Calculated properties

[r²SCAN] WFe4Rh (F-43m, cubic): bare Drude plasma energy = 3.19 eV, lowest plasmon energy = 9.90 eV, plasmonic FOM (−Re ε/Im ε) at 633 nm = 0.02, opaque-surface solar absorptance α_sol = 37 %, T_lum (film thickness 10 nm) = 13 %, average interband ε₂ between 800 and 2500 nm = 61
[r²SCAN] Hf3Zr3CuSb2 (P-62m, hexagonal): bare Drude plasma energy = 2.97 eV, smallest principal Drude plasma energy ħω_p = 1.50 eV, lowest plasmon energy = 17.51 eV, opaque-surface solar absorptance α_sol = 47 %, T_lum (film thickness 10 nm) = 23 %, hyperbolic bandwidth = 0.00 eV
[r²SCAN] YAl (Pbcm, orthorhombic): bare Drude plasma energy = 2.13 eV, smallest principal Drude plasma energy ħω_p = 1.49 eV, lowest plasmon energy = 13.55 eV, plasmonic FOM (−Re ε/Im ε) at 633 nm = 0.14, opaque-surface solar absorptance α_sol = 43 %, T_lum (film thickness 10 nm) = 27 %
[r²SCAN] RhPdZn4 (C2/m, monoclinic): bare Drude plasma energy = 6.74 eV, smallest principal Drude plasma energy ħω_p = 5.00 eV, lowest plasmon energy = 14.10 eV, plasmonic FOM (−Re ε/Im ε) at 633 nm = 0.42, opaque-surface solar absorptance α_sol = 34 %, T_lum (film thickness 10 nm) = 32 %
[r²SCAN] Ag7Zn3Ga2 (Fmmm, orthorhombic): bare Drude plasma energy = 7.32 eV, smallest principal Drude plasma energy ħω_p = 7.08 eV, lowest plasmon energy = 9.50 eV, plasmonic FOM (−Re ε/Im ε) at 633 nm = 1.3, opaque-surface solar absorptance α_sol = 17 %, T_lum (film thickness 10 nm) = 23 %
[r²SCAN] HfMnGa2 (P4/mmm, tetragonal): bare Drude plasma energy = 3.68 eV, lowest plasmon energy = 16.00 eV, opaque-surface solar absorptance α_sol = 43 %, T_lum (film thickness 10 nm) = 24 %, average interband ε₂ between 800 and 2500 nm = 39
[r²SCAN] La3MgIn2 (P4/mmm): bare Drude plasma energy = 2.64 eV, smallest principal Drude plasma energy ħω_p = 2.45 eV, lowest plasmon energy = 10.15 eV, opaque-surface solar absorptance α_sol = 41 %, T_lum (film thickness 10 nm) = 21 %, hyperbolic bandwidth = 0.00 eV
[r²SCAN] Fe4CuZn4 (I4/mmm, tetragonal): bare Drude plasma energy = 6.51 eV, smallest principal Drude plasma energy ħω_p = 6.29 eV, lowest plasmon energy = 14.37 eV, plasmonic FOM (−Re ε/Im ε) at 633 nm = 0.41, opaque-surface solar absorptance α_sol = 34 %, T_lum (film thickness 10 nm) = 31 %
[r²SCAN] YPt9Sn2 (P4/mmm, tetragonal): bare Drude plasma energy = 2.93 eV, smallest principal Drude plasma energy ħω_p = 2.79 eV, lowest plasmon energy = 13.02 eV, opaque-surface solar absorptance α_sol = 43 %, T_lum (film thickness 10 nm) = 12 %, hyperbolic bandwidth = 0.00 eV
[r²SCAN] ScHfRhIr (F-43m, cubic): bare Drude plasma energy = 5.60 eV, lowest plasmon energy = 12.67 eV, plasmonic FOM (−Re ε/Im ε) at 633 nm = 0.29, opaque-surface solar absorptance α_sol = 42 %, T_lum (film thickness 10 nm) = 46 %, average interband ε₂ between 800 and 2500 nm = 30
[r²SCAN] Mg3PdCu2 (P-3m1, trigonal): bare Drude plasma energy = 7.92 eV, smallest principal Drude plasma energy ħω_p = 7.71 eV, lowest plasmon energy = 8.87 eV, plasmonic FOM (−Re ε/Im ε) at 633 nm = 1.1, opaque-surface solar absorptance α_sol = 19 %, T_lum (film thickness 10 nm) = 31 %
[r²SCAN] BaMgPdGa (R3m): bare Drude plasma energy = 4.35 eV, smallest principal Drude plasma energy ħω_p = 2.14 eV, lowest plasmon energy = 2.76 eV, extent of the optically clear region above the plasmon energy = 0.00 eV, plasmonic FOM (−Re ε/Im ε) at 633 nm = 0.89, opaque-surface solar absorptance α_sol = 40 %
[r²SCAN] Cu12Au3Zn (P4/mmm, tetragonal): bare Drude plasma energy = 7.89 eV, smallest principal Drude plasma energy ħω_p = 7.83 eV, plasmonic FOM (−Re ε/Im ε) at 633 nm = 1.6, opaque-surface solar absorptance α_sol = 20 %, T_lum (film thickness 10 nm) = 42 %, hyperbolic bandwidth = 0.00 eV
[r²SCAN] Ta2Cr3Ge (P63/mmc): bare Drude plasma energy = 2.76 eV, smallest principal Drude plasma energy ħω_p = 2.70 eV, lowest plasmon energy = 21.47 eV, opaque-surface solar absorptance α_sol = 39 %, T_lum (film thickness 10 nm) = 15 %, hyperbolic bandwidth = 0.00 eV
[r²SCAN] Hg3PF6 (P-31m, trigonal): bare Drude plasma energy = 5.82 eV, smallest principal Drude plasma energy ħω_p = 0.08 eV, lowest plasmon energy = 4.71 eV, extent of the optically clear region above the plasmon energy = 3.48 eV, plasmonic FOM (−Re ε/Im ε) at 633 nm = 9.3, opaque-surface solar absorptance α_sol = 35 %
[r²SCAN] La2Pt4CuGa3 (P-4m2, tetragonal): bare Drude plasma energy = 3.90 eV, smallest principal Drude plasma energy ħω_p = 3.01 eV, lowest plasmon energy = 13.21 eV, plasmonic FOM (−Re ε/Im ε) at 633 nm = 0.42, opaque-surface solar absorptance α_sol = 40 %, T_lum (film thickness 10 nm) = 33 %
[r²SCAN] Y2CuAg (Fm-3m, cubic): bare Drude plasma energy = 5.10 eV, lowest plasmon energy = 11.75 eV, plasmonic FOM (−Re ε/Im ε) at 633 nm = 0.53, opaque-surface solar absorptance α_sol = 39 %, T_lum (film thickness 10 nm) = 52 %, average interband ε₂ between 800 and 2500 nm = 29
[r2SCAN+rVV10] Zr2Te3 (R-3, rhombohedral): bare Drude plasma energy = 2.52 eV, smallest principal Drude plasma energy ħω_p = 0.80 eV, lowest plasmon energy = 17.32 eV, opaque-surface solar absorptance α_sol = 58 %, T_lum (film thickness 10 nm) = 45 %, hyperbolic bandwidth = 0.06 eV
[r²SCAN] CaFe2Al9 (P6/mmm, hexagonal): bare Drude plasma energy = 2.59 eV, smallest principal Drude plasma energy ħω_p = 2.34 eV, lowest plasmon energy = 15.53 eV, opaque-surface solar absorptance α_sol = 45 %, T_lum (film thickness 10 nm) = 13 %, hyperbolic bandwidth = 0.00 eV
[r2SCAN+U] CsNi2F6 (Fd-3m): bare Drude plasma energy = 1.70 eV, lowest plasmon energy = 1.51 eV, extent of the optically clear region above the plasmon energy = 6.70 eV, opaque-surface solar absorptance α_sol = 71 %, T_lum (film thickness 10 nm) = 95 %, average interband ε₂ between 800 and 2500 nm = 2.6
[r²SCAN] Mg6AlSn (P4/mmm, tetragonal): bare Drude plasma energy = 7.05 eV, smallest principal Drude plasma energy ħω_p = 6.89 eV, lowest plasmon energy = 12.29 eV, plasmonic FOM (−Re ε/Im ε) at 633 nm = 0.78, opaque-surface solar absorptance α_sol = 22 %, T_lum (film thickness 10 nm) = 13 %
[r²SCAN] La2Pd4GaSi3 (P-4m2, tetragonal): bare Drude plasma energy = 4.32 eV, smallest principal Drude plasma energy ħω_p = 2.92 eV, lowest plasmon energy = 13.89 eV, plasmonic FOM (−Re ε/Im ε) at 633 nm = 0.33, opaque-surface solar absorptance α_sol = 39 %, T_lum (film thickness 10 nm) = 38 %
[r²SCAN] Zr5Rh4Zn (P4/mmm, tetragonal): bare Drude plasma energy = 4.87 eV, smallest principal Drude plasma energy ħω_p = 3.19 eV, lowest plasmon energy = 12.03 eV, plasmonic FOM (−Re ε/Im ε) at 633 nm = 0.37, opaque-surface solar absorptance α_sol = 39 %, T_lum (film thickness 10 nm) = 34 %
[r²SCAN] HfZrRhIr (F-43m, cubic): bare Drude plasma energy = 6.26 eV, lowest plasmon energy = 12.42 eV, plasmonic FOM (−Re ε/Im ε) at 633 nm = 0.57, opaque-surface solar absorptance α_sol = 38 %, T_lum (film thickness 10 nm) = 51 %, average interband ε₂ between 800 and 2500 nm = 29